Computed values

crystal; space group; theory; result
CoRhAs6; C2/m; DFT (r2SCAN); "C44 83.4 GPa; C55 98.7 GPa; C66 81.8 GPa; C15 7.1 GPa; C25 -0.1 GPa; C35 -7.2 GPa"
Sc5ON4; Immm; DFT (r2SCAN); DOS at the Fermi level 0.14 per eV per atom
NiSc2TiO6; R3; r2SCAN+U; calculated Eg 3.55 eV
Mg5CuZn4; P4/mmm; DFT (r2SCAN); "shear modulus G 25.2 GPa; Young modulus 66.5 GPa; Poisson's coefficient ν 0.32; ρ 4.39 g/cc; bulk modulus 60.9 GPa; universal anisotropy index A^U 7.7"
BaTcH9; P63/mmc; DFT (r2SCAN); electron effective mass m* 1.30 m0
Y2Co2Ga3; C2/m; DFT (r2SCAN); "shear modulus G 46.0 GPa; Young modulus 118 GPa; Poisson's coefficient ν 0.28; ρ 6.84 g/cc; bulk modulus 88.1 GPa; universal anisotropy index A^U 0.91"
Rb2USb2Se6; C2/m; hybrid DFT (HSE06); calculated Eg 1.95 eV
HfFePt2; P4/mmm; DFT (r2SCAN); "⟨q_Bader⟩(Hf) 1.82 e; ⟨q_Bader⟩(Fe) 0.32 e; ⟨q_Bader⟩(Pt) -1.07 e"